monoclinic gallium aluminum antimonide GaAl₃Sb₄ (space group Cm) was studied in PET-OMAD-S (machine-learned potential), where its bulk modulus equals 50 GPa.
double perovskite Ba₂InTaO₆ was studied in DD-r2SCANH, where its theoretical smallest direct gap equals 6.896 eV.
rhombohedral LaBiRuAlO₆ (space group R3) was studied in MACE-MPA-0 (machine-learned potential), where its shear modulus (Hill average) equals 48.37 GPa, its Young's modulus (Hill average) equals 130.2 GPa, its highest zone-centre vibration of the computed cell equals 580.8 cm⁻¹, its energy of mixing from La2RuAlO6 and Bi2RuAlO6 in the R-3 structure equals 8.284 meV/atom, its Poisson's ratio (Hill average) equals 0.346 and its longitudinal speed of sound in a polycrystal equals 5.107 km/s.
trigonal BaSrAg₂Zn₂ intermetallic (space group P-3m1) was studied in PET-OMAD-S (machine-learned potential), where its volume equals 26.4 Å³ per atom.
Within MACE-MPA-0 (machine-learned potential), tetragonal Mn₂FeGa intermetallic (space group P4/mmm) is found to have an energy of formation of -0.08 eV per atom.
Within GFN1-xTB (tight binding), CGe8Si3 (space group P3m1) is found to have a volume of 21.5 Å³ per atom.
Ga7N2P5 (space group R3m) was studied in DFT (PBEsol), where its bulk modulus equals 97 GPa.
triclinic Cs₂Ag₂HfSe₃S (space group P1) was studied in rev-vdW-DF2, where its volume equals 31.2 Å³ per atom.
Within r2SCAN meta-GGA, tetragonal Na₂CuSbS₄ (space group I-42m) is found to have an energy of formation of -0.67 eV per atom.
Within HISS, VPd7 (space group Fm-3m) is found to have a volume of 15.2 Å³ per atom.
Within HSE06 hybrid DFT, BeZn2S2Te (space group P3m1) is found to have a theoretical band gap of 1.46 eV.
ReTiMoS6 (space group P3m1) was studied in r2SCAN+rVV10, where its net moment equals 0.06 μB per atom.